| formula | method | remark | result |
|---|---|---|---|
| Ag (001) on Sr-ended orthorhombic perovskite-structured SrSnO3 (010) | r2SCAN+rVV10 with HSE06 band edges | - | Schottky barrier to the conduction band 0.805 eV |
| Im-3m W(110) on F-43m AlAs(110) | r2SCAN+rVV10 with HSE06 band edges | this method failed a lab check: a barrier's change between two metals on one substrate | Schottky barrier to the conduction band 0.539 eV; Schottky barrier to the valence band 1.44 eV |